Calculated properties

According to DFT-PBEsol, WRu4 (I4/m) has a bulk modulus of 336 GPa.

At the PET-OMat-S (machine-learned potential) level, Ba2PdGa3 (Fmmm) shows a bulk modulus of 37 GPa.

At the DFT-PBEsol level, Fe5Co6Ga (Cmmm) shows a bulk modulus of 213 GPa.

At the DFT-PBEsol level, NiPd2CuSn4 (C2/m) shows a bulk modulus of 116 GPa.

At the SevenNet-l3i5 (machine-learned potential) level, Ti4CrMoNi2 (P4/mmm) shows a bulk modulus of 168 GPa.

At the GFN1-xTB (tight binding) level, ZrGeSi4N8 (I-4) (remark: doubtful: the cell is unstable against strain in DFT) shows a bulk modulus of 178 GPa.

At the DFT-PBEsol level, PbCdSnS3 (P3m1) shows a bulk modulus of 68 GPa.

According to DFT (LDA), FeAgCu2 (I-4m2) has a bulk modulus of 173 GPa.

At the DFT-PBEsol level, KIrTe2 (P-3m1) shows a bulk modulus of 50 GPa.

According to DFT-PBEsol, Pd7Sn3 (C2/m) has a bulk modulus of 163 GPa.

At the DFT (LDA) level, CaO shows a bulk modulus of 128 GPa. When CaO (Fm-3m) is measured, the bulk modulus is 112.5 GPa (adiabatic).

According to MACE-MPA-0 (machine-learned potential), Ni5GaP (P4/mmm) has a bulk modulus of 178 GPa.